DFT results

- Nb2ZrHfSi4 (Pmmm, no. 47), under an applied pressure of 6 GPa: DFT-PBEsol D(E) averaged from about 0.2 eV below to about 0.2 eV above EF 0.495 states/eV per atom
- PtMo (P-6m2, no. 187), (0001)-plane biaxial strain: -1%: DFT (r2SCAN) D(E) averaged from about 0.2 eV below to about 0.2 eV above EF 0.702 states/eV per atom, mean carrier speed at the Fermi energy 6.058 10⁵ m/s
- Nb3Ta (Fm-3m, no. 225): DFT (LDA) D(E) averaged from about 0.2 eV below to about 0.2 eV above EF 1.465 states/eV per atom, mean carrier speed at the Fermi energy 5.340 10⁵ m/s
- V2TiSi2C5 (R3m, no. 160): DFT-PBE D(E) averaged from about 0.2 eV below to about 0.2 eV above EF 0.473 states/eV per atom
- AlVGe2 (R3m), at 20 GPa: DFT-PBEsol D(E) averaged from about 0.2 eV below to about 0.2 eV above EF 1.288 states/eV per atom, mean carrier speed at the Fermi energy 3.026 10⁵ m/s
- ZrNbO4 (P-4m2, no. 115), (001)-plane biaxial strain: +1.2%: DFT-PBE (remark: doubtful: the average over energy may be far from the value at the Fermi level itself, and can even change the other way) D(E) averaged from about 0.2 eV below to about 0.2 eV above EF 0.645 states/eV per atom
- MnAuP (P-62m, no. 189): DFT-PBE D(E) averaged from about 0.2 eV below to about 0.2 eV above EF 0.764 states/eV per atom, spin polarisation near the Fermi level -31.60 %, max. atomic spin moment ms 3.641 μ_B
- Ti2NaCAs (P4mm, no. 99): DFT-PBEsol (remark: doubtful) D(E) averaged from about 0.2 eV below to about 0.2 eV above EF 0.441 states/eV per atom
- NiRu (P3m1, no. 156): WC D(E) averaged from about 0.2 eV below to about 0.2 eV above EF 1.563 states/eV per atom, max. atomic spin moment ms 0.000 μ_B
- Si2CGe (P3m1), -3.6% uniaxial strain along [0001]: DFT (LDA) D(E) averaged from about 0.2 eV below to about 0.2 eV above EF 0.193 states/eV per atom, mean carrier speed at the Fermi energy 5.014 10⁵ m/s, elastic strain energy 17.95 meV/atom, uniaxial stress (tension positive) -11.46 GPa
- Hf4CN3 (Pm-3m): DFT-PBE D(E) averaged from about 0.2 eV below to about 0.2 eV above EF 0.262 states/eV per atom, Hill shear modulus 174.4 GPa, isotropic Young's modulus in the Voigt–Reuss–Hill (VRH) scheme 429.0 GPa, elastic modulus C11 570.5 GPa, elastic modulus C12 112.2 GPa, elastic modulus C44 145.1 GPa
- RuWO4 (Cmmm, no. 65), (001)-plane biaxial strain: +1.2%: DFT-PBE D(E) averaged from about 0.2 eV below to about 0.2 eV above EF 0.455 states/eV per atom, elastic strain energy 3.704 meV/atom, average in-plane stress (tensile positive) 5.110 GPa
- NbHfO4 (Cmmm): DFT-PBE D(E) averaged from about 0.2 eV below to about 0.2 eV above EF 0.488 states/eV per atom
- PbSn (Fm-3m, no. 225): DFT-PBE D(E) averaged from about 0.2 eV below to about 0.2 eV above EF 0.620 states/eV per atom
- VWO4 (Cmmm, no. 65), (001) biaxial strain, ε∥ = +2%, ε⊥ = 0: DFT-PBE D(E) averaged from about 0.2 eV below to about 0.2 eV above EF 0.627 states/eV per atom, elastic strain energy 15.29 meV/atom, average in-plane stress (tensile positive) 10.93 GPa
- Cd2Zr (I4/mmm, no. 139): revTPSS D(E) averaged from about 0.2 eV below to about 0.2 eV above EF 0.629 states/eV per atom, mean carrier speed at the Fermi energy 5.465 10⁵ m/s
- CuNi2Co2 (R3m, no. 160), (0001)-plane biaxial strain: +0.75%: DFT (LDA) D(E) averaged from about 0.2 eV below to about 0.2 eV above EF 1.053 states/eV per atom, spin polarisation near the Fermi level -68.36 %, max. atomic spin moment ms 1.628 μ_B, elastic strain energy 1.428 meV/atom
- Ni2CoMn (F-43m, no. 216): DFT-PBE D(E) averaged from about 0.2 eV below to about 0.2 eV above EF 1.460 states/eV per atom, mean carrier speed at the Fermi energy 1.481 10⁵ m/s, spin polarisation near the Fermi level -55.04 %, max. atomic spin moment ms 3.073 μ_B
- FeTe (iron telluride) (Fm-3m, no. 225): SCAN (remark: not the ground state) D(E) averaged from about 0.2 eV below to about 0.2 eV above EF 2.075 states/eV per atom, mean carrier speed at the Fermi energy 2.096 10⁵ m/s, spin polarisation near the Fermi level -79.46 %, max. atomic spin moment ms 3.061 μ_B; vs measured: FeTe (P4/nmm): ordered moment 2 μB (for Fe, approximate value, slight excess Fe, neutron diffraction)
- Sn3NbS8, free-standing 2D crystal, ε_biax = -1% in plane: DFT-PBE D(E) averaged from about 0.2 eV below to about 0.2 eV above EF 0.362 states/eV per atom, elastic strain energy 2.258 meV/atom, mean in-plane stress (σxx + σyy)/2 (negative in compression) -0.877 N/m
- InSbTe4 (Cmmm): DFT (r2SCAN) D(E) averaged from about 0.2 eV below to about 0.2 eV above EF 0.861 states/eV per atom
- Al2Co (Cmmm, no. 65), under an applied pressure of 15 GPa: DFT (r2SCAN) D(E) averaged from about 0.2 eV below to about 0.2 eV above EF 0.348 states/eV per atom
- Ni4N (tetranickel nitride) (Pm-3m, no. 221), (110)-plane biaxial strain: -0.5%: DFT (LDA) D(E) averaged from about 0.2 eV below to about 0.2 eV above EF 1.543 states/eV per atom, spin polarisation near the Fermi level -31.82 %, max. atomic spin moment ms 0.555 μ_B, elastic strain energy 0.509 meV/atom, average in-plane stress (tensile positive) -1.538 GPa
- SnAu4Mg (F-43m, no. 216): DFT (LDA) D(E) averaged from about 0.2 eV below to about 0.2 eV above EF 0.392 states/eV per atom
- ZrMoRu2N2 (P4mm), at 4 GPa: DFT-PBE D(E) averaged from about 0.2 eV below to about 0.2 eV above EF 0.768 states/eV per atom
- Si2GeSn (P-6m2, no. 187): optB88-vdW D(E) averaged from about 0.2 eV below to about 0.2 eV above EF 0.121 states/eV per atom
- Y2Sr2CP2 (P-6m2, no. 187), +3% strain along [1-100], no Poisson relaxation: DFT-PBEsol D(E) averaged from about 0.2 eV below to about 0.2 eV above EF 0.178 states/eV per atom, elastic strain energy 6.377 meV/atom, uniaxial stress (tension positive) 2.707 GPa
- L10 FeNi, +1% strain along [100], no Poisson relaxation: DFT (LDA) D(E) averaged from about 0.2 eV below to about 0.2 eV above EF 0.668 states/eV per atom, mean carrier speed at the Fermi energy 4.328 10⁵ m/s, spin polarisation near the Fermi level -46.15 %, max. atomic spin moment ms 2.591 μ_B; vs measured: unstrained Fe0.5Ni0.5 (alloy, Fm-3m): ordered moment 2.6 μB (for Fe, neutron diffraction and magnetometry)
- Nb2Hf3C5 (R-3m, no. 166), under an applied pressure of 10 GPa: LAK D(E) averaged from about 0.2 eV below to about 0.2 eV above EF 0.258 states/eV per atom
- gamma-titanium monohydride (P4_2/mmc, no. 131): DFT-PBE D(E) averaged from about 0.2 eV below to about 0.2 eV above EF 0.563 states/eV per atom, mean carrier speed at the Fermi energy 2.532 10⁵ m/s
- RuZrTaN3 (P-6, no. 174): DFT-PBEsol D(E) averaged from about 0.2 eV below to about 0.2 eV above EF 0.593 states/eV per atom
- alpha-AuO2F6, (001)-plane biaxial strain: +4.5%: rev-vdW-DF2 (remark: doubtful: the average over energy may be far from the value at the Fermi level itself, and can even change the other way) D(E) averaged from about 0.2 eV below to about 0.2 eV above EF 1.006 states/eV per atom